Simulation summary

the conversion of adsorbed RuCl₂(CO)₃ and adsorbed AlH₂ into adsorbed RuCl(CO)₃ and adsorbed AlH₂Cl on Al/Ru-terminated RuAl(110) was studied in r2SCAN+rVV10//rev-vdW-DF2 (remark: this method puts whole depositions too far uphill; the slab's lower magnetic state isn't used), where its ΔE_rxn (species adsorbed separately) equals -1.75 eV. Within RPBE//rev-vdW-DF2, hydrogen loss from adsorbed SiH₂F (SiH₂F* → SiHF* + H*) on the Ni/Si-terminated NiSi(010) slab with bulk axes b < a < c (remark: not checked against measurements; a bond is so stretched that an adsorbate may be little more than its pieces) is found to have a ΔE_rxn (species adsorbed separately) of -0.55 eV. Within rev-vdW-DF2//r2SCAN+rVV10, the etch step (*Ge)SiH3 → *GeH + SiH2(g) (SiH2 leaving) on H-terminated Ge(111) (one H per surface Ge atom) (computational cell spanning 1.25 nm² in the surface plane) (remark: r2SCAN+rVV10 missed its lab check on desorption) is found to have a reaction energy to separated products of 2.91 eV. Within RPBE//r2SCAN+rVV10, the etch step (*Ge)(*Si)(*SiF)SiF + F(g) → Si-F-Si, with the radical bridging the two atoms whose bond has parted (F• breaking the Si-Si dimer bond; Ge in place of one of the site's Si neighbours) on silicon (100)-(2×1) with a single fluorine on each dimer atom (simulation cell with a 1.18 nm² cross-section parallel to the surface) (remark: not checked against measurements; the product isn't quite the equation's) is found to have a ΔE (separated reactants → product, best site) of -3.57 eV. Within rev-vdW-DF2 on r2SCAN+rVV10 geometries, the reaction Si-O + H2 → Si-H + H-O of one molecule with one Si-O bond in non-crystalline SiOₓ of composition x = 1.5 (Si₄₄O₆₆ cell) (mean from a sample of 3 typical bonds) (remark: the same calculation in r2SCAN+rVV10 missed its lab check on reaction energies; the glass is a bond-switching model; at some sites the attacked bond doesn't fully break) is found to have a reaction energy relative to the gas-phase molecule and the pristine glass (negative = exothermic) of 1.61 eV. The reaction N-H* + MgCp2 → N-Mg(C5H5)* + CpH (first ligand exchange) on α-cristobalite SiO₂(101) with a surface NH₂ density of 4.9 nm⁻² (calculated in a cell of 1.63 square nanometers) was studied in r2SCAN+rVV10 (remark: not checked against measurements; the surface is metastable, as it has a lower form), where its final-state energy with the by-product desorbed, referenced to the isolated reactants equals -0.17 eV, its reaction energy ΔE from non-interacting reactants to adsorbed products, desorption not included equals -0.42 eV and its volatile by-product desorption energy equals 0.24 eV. Within r2SCAN on r2SCAN+rVV10 geometries, the reaction P-O + CH3OH → P-OCH3 + H-O of one molecule with one P-O bond in phosphosilicate glass (PSG) with P:Si = 1:8 (Si₃₂P₄O₇₄ model) (single representative site, bond length 1.56 Å, bond angle 124° at the leaving O, nearest neighbors 4 O for the attacked P and 1 P and 1 Si for the leaving O) (remark: the same calculation in r2SCAN+rVV10 missed its lab check on reaction energies; the glass is a bond-switching model; the search may have missed a lower form) is found to have a reaction energy relative to the gas-phase molecule and the pristine glass (negative = exothermic) of 1.60 eV. cleavage of CH₃CH(CH₃)CH₃* into CH₃CH(CH₂)CH₃* + H* on a D0₂₃ ZrAl₃(110) slab terminated by Al was studied in r2SCAN+rVV10//rev-vdW-DF2 (remark: not checked against measurements), where its ΔE_rxn (species adsorbed separately) equals 0.19 eV. The reaction O-H* + TiCl4 → O-TiCl3* + HCl (first ligand exchange) on α-Al₂O₃(1-102) hydroxylated to 4.1 terminal OH/nm² and 4.1 bridging OH/nm² (calculated in a cell of 1.22 square nanometers) was studied in HSE06-D3(BJ)//r2SCAN+rVV10 (remark: not checked against measurements; other bonds change too), where its final-state energy with the by-product desorbed, referenced to the isolated reactants equals -2.04 eV. Within rev-vdW-DF2, the reaction Ta(NH2)(Cp)* → Ta(NH2)* + (Cp)* on N-terminated ε-TaN(10-11) (remark: this method puts whole depositions too far uphill) is found to have a ΔE_rxn (species adsorbed separately) of 0.72 eV. The reaction Si-C + HCl → Si-Cl + H-C of one molecule with one Si-C bond in amorphous SiOCN (hydrogen content 11 at.%, cell composition Si₄₀O₄₀N₁₈C₁₀H₁₄) (1.88 Å bond taken as typical, attacked Si (2 O, 1 N, 1 C), leaving C (4 Si, at 105°, 111° and 122° to the bond)) was studied in PBE0-D3(BJ) on r2SCAN+rVV10 geometries (remark: the same calculation in r2SCAN+rVV10 missed its lab check on reaction energies; the glass is a bond-switching model), where its reaction energy relative to the gas-phase molecule and the pristine glass (negative = exothermic) equals 0.36 eV. Within rev-vdW-DF2//r2SCAN+rVV10, the reaction O-Zr(NMe2)3* + OH → O-Zr(NMe2)2(OH)* + NMe2 (ligand's substitution by a radical; following O-H* + Zr(NMe2)4 → O-Zr(NMe2)3* + HNMe2; the grafted Zr is bonded to two O of the surface) on hydroxylated ZrO₂ (monoclinic) (-111), 4.5 bridging OH/nm^2 (cell cross-section 1.33 nm² parallel to the surface) (remark: not checked against measurements) is found to have an energy change on going from the separated reactants to the separated products of -1.96 eV. the reaction CHCCCHCHO* + O* → CHCCCHCO* + OH* on Ir(100) was studied in RPBE//rev-vdW-DF2 (remark: not checked against measurements), where its ΔE_rxn (species adsorbed separately) equals -0.47 eV. Within r2SCAN+rVV10, the reaction O-H* + SiH3(NiPr2) → O-SiH3* + HNiPr2 (first ligand exchange) on 4H-SiC(0001) with every top Si atom capped by one OH (cell cross-section 0.98 nm² parallel to the surface) (remark: not checked against measurements; on the hexagonally stacked one of this polytype's two terraces; the by-product is still bonded) is found to have a product-complex energy relative to the separated reactants (products adsorbed, not yet desorbed) of -0.35 eV. The etch step *Ga + *NH2 + HF(g) + HF(g) → *Ga-F + HF(g) + NH3(g) (HF turning NH2 into NH3, with a second HF as the proton's relay) on GaN(10-10), with one NH2 on each top Ga and one H on each top N (0.99 nm² cell) was studied in rev-vdW-DF2//r2SCAN+rVV10 (remark: not checked against measurements), where its ΣE(isolated products) − ΣE(isolated reactants) equals -0.89 eV, its adsorbed product complex energy with respect to the isolated reactants equals -1.73 eV and its product desorption energy (total for both gas molecules) equals 0.83 eV. Within rev-vdW-DF2, the reaction CH3CH(CH3)NH2* → CH3CH(CH3)NH* + H* on Al/Cu-terminated θ-CuAl2(101) (remark: not checked against measurements) is found to have a ΔE_rxn (species adsorbed separately) of -0.26 eV.